Simulation summary

When TiAs (P6_3/mmc) (-0.5% [1-100] uniaxial strain) is calculated with GGA-PBEsol, the density of states within about 0.2 eV of the Fermi energy is 0.461 states/eV per atom.
When bcc Mo is calculated with LAK, the density of states within about 0.2 eV of the Fermi energy is 0.531 states/eV per atom and the Fermi velocity averaged over the Fermi surface is 8.534 10⁵ m/s.
When CrNbS4 (P-6m2) (under biaxial strain of +0.5% in the (0001) plane) is calculated with rVV10 (remark: doubtful), the density of states within about 0.2 eV of the Fermi energy is 0.515 states/eV per atom, the energy relative to the unstrained structure is 0.385 meV per atom and the average in-plane normal stress (+ tensile, − compressive) is 0.914 GPa.
We ran LDA on Ti3V2C2N3 (R3m) (under +5.4% shear between [0001] and [1-100]) and found that its density of states within about 0.2 eV of the Fermi energy is 0.435 states/eV per atom, its energy relative to the unstrained structure is 20.24 meV per atom and its shear stress σs is 13.51 GPa.
We ran revPBE on VTaSi2 (Pmmm) (at 20 GPa) and found that its density of states within about 0.2 eV of the Fermi energy is 0.577 states/eV per atom.
When alpha-Zr (P63/mmc) is calculated with GGA-PBE, the density of states within about 0.2 eV of the Fermi energy is 0.996 states/eV per atom.
We ran r²SCAN on Ag2CuSn (Pmn21) (-1% biaxial strain in the (001) plane) and found that its density of states within about 0.2 eV of the Fermi energy is 0.255 states/eV per atom, its energy relative to the unstrained structure is 1.283 meV per atom and its average in-plane normal stress (+ tensile, − compressive) is -1.126 GPa.
We ran GGA-PBE on ordered Si0.5Sn0.5 (Cm) (remark: doubtful) and found that its density of states within about 0.2 eV of the Fermi energy is 0.061 states/eV per atom.
When TaHfCN (R3m) is calculated with LDA, the density of states within about 0.2 eV of the Fermi energy is 0.292 states/eV per atom and the Fermi velocity averaged over the Fermi surface is 7.799 10⁵ m/s.
When ordered Zr0.25Ti0.75Si (Pm) (+1.5% biaxial strain in (001), no Poisson relaxation) is calculated with GGA-PBEsol, the density of states within about 0.2 eV of the Fermi energy is 0.312 states/eV per atom, the energy relative to the unstrained structure is 7.375 meV per atom and the average in-plane normal stress (+ tensile, − compressive) is 5.237 GPa.
When TaAl2 (Fm-3m) is calculated with r²SCAN, the density of states within about 0.2 eV of the Fermi energy is 0.950 states/eV per atom and the Fermi velocity averaged over the Fermi surface is 3.822 10⁵ m/s.
When Cu2In (P6_3/mmc) (in the Au2In lattice) is calculated with GGA-PBE, the density of states within about 0.2 eV of the Fermi energy is 0.320 states/eV per atom.